DFT results

Task: estimate the PBEsol result for NbTiC2 (niobium titanium carbide) (space group P4/mmm, #123) (at the lattice parameters of HfTiC2).
Answer: density of electronic states g(E) within roughly 0.2 eV on either side of the Fermi level 0.353 states/eV per atom and mean magnitude of the group velocity on the Fermi surface 6.000 10⁵ m/s

Task: estimate the PBEsol result for ordered CdSe0.2Te0.8 (space group Imm2, #44).
Answer: enthalpy of formation -0.41 eV atom⁻¹

Q: What does r2SCAN give for MgCuPI (space group Pmm2, #25) (at p = 1 GPa)?
A: The density of electronic states g(E) within roughly 0.2 eV on either side of the Fermi level is 0.475 states/eV per atom and the mean magnitude of the group velocity on the Fermi surface is 3.294 10⁵ m/s.

Q: What does PBE give for Rb2CaSnBr6 (space group P4/mmm) (on the lattice of Rb2PbSnBr6)?
A: The orientationally averaged effective hole mass (harmonic average) is 0.187 m0.

Q: What does PBE+D3 give for LiAsF6 (space group R-3, #148)?
A: The computed min. direct gap is 5.346 eV.

Task: estimate the PBEsol result for Zn4GeSiO8 (space group P3m1) (remark: without LO-TO splitting).
Answer: maximum zone-center phonon frequency (no LO-TO splitting) 887 cm^-1

Q: What does PBEsol+U give for CrF3 (chromium fluoride) (space group R-3c, #167) (ferromagnetic configuration)?
A: The magnetic moment is 0.75 Bohr magnetons per atom.

Q: What does MACE-MPA-0 (machine-learned potential) give for RuCoSi4 (space group P4/mmm)?
A: The G_VRH is 35.43 GPa, the isotropic Young's modulus in the Voigt–Reuss–Hill (VRH) scheme is 99.21 GPa, the elastic stiffness coefficient c11 is 178.7 GPa, the elastic stiffness coefficient c12 is 151.7 GPa, the elastic stiffness coefficient c13 is 161.1 GPa and the elastic stiffness coefficient c33 is 195.3 GPa.

Q: What does PBE+D3(BJ) give for VWS3Se (space group P3m1, #156) (+2% axial strain in the [11-20] direction)?
A: The average Poisson strain is -0.378 %.

Task: estimate the SevenNet-0 (machine-learned potential) result for TiPtSi (space group F-43m) (at 16 GPa).
Answer: average volume per atom 15.8 A^3/atom

Task: estimate the MACE-MPA-0+D3(BJ) (machine-learned potential) result for BaAl2HfO6 (barium aluminum hafnium oxide) (space group P4/mmm, #123) (remark: without LO-TO splitting).
Answer: maximum zone-center phonon frequency (no LO-TO splitting) 859 cm^-1

Task: estimate the SevenNet-l3i5 (machine-learned potential) result for Co3IrGeSi3 (space group R3, #146) (at p = 3 GPa).
Answer: average volume per atom 11.8 A^3/atom

Q: What does PBEsol give for zinc-blende AlP (space group F-43m)?
A: The conduction-band effective mass is 0.32 m0.

Task: estimate the HSE06 result for a two-dimensional structure of WSTe (remark: doubtful).
Answer: CBM depth below vacuum 3.56 eV

Task: estimate the PBE result for TiCrSe3 (titanium chromium selenide) (space group R3c, #161) (remark: doubtful).
Answer: max. atomic spin moment ms 2.604 Bohr magnetons

Task: estimate the PET-MAD-S 1.6 (machine-learned potential) result for Cu2In2SSe3 (space group C2).
Answer: G_VRH 21.86 GPa and isotropic Young's modulus in the Voigt–Reuss–Hill (VRH) scheme 58.52 GPa